Simulation summary

[rigid-ion Morse (force field)] ZnSiO3 [#12] (remark: doubtful: it relaxed to a cell whose proportions differ from the given one's by over 8%): lowest Γ-point phonon frequency excluding acoustic modes (imaginary reported as negative) = 101.8 1/cm
[DFT-PBE] Hf2TaNbC4 [P4/mmm]: lowest Γ-point phonon frequency excluding acoustic modes (imaginary reported as negative) = 114.1 1/cm
[PBE+D3(BJ)] In4TeSe2S [Pm]: lowest Γ-point phonon frequency excluding acoustic modes (imaginary reported as negative) = 36.06 1/cm
[PET-MAD-S 1.6 (machine-learned potential)] SnSi2CGe2 [Imm2]: lowest Γ-point phonon frequency excluding acoustic modes (imaginary reported as negative) = 86.02 1/cm
[MACE-MPA-0 (machine-learned potential)] NiPdGe2 [#31]: lowest Γ-point phonon frequency excluding acoustic modes (imaginary reported as negative) = 78.10 1/cm
[DFT (LDA)] Cd2AsI [P3m1]: lowest Γ-point phonon frequency excluding acoustic modes (imaginary reported as negative) = 27.14 1/cm
[DFT-PBE] Pd4Pt2GeSi2 [#38]: lowest Γ-point phonon frequency excluding acoustic modes (imaginary reported as negative) = 44.85 1/cm
[PBE+D3(BJ)] InGaSSe [R3m]: lowest Γ-point phonon frequency excluding acoustic modes (imaginary reported as negative) = 50.98 1/cm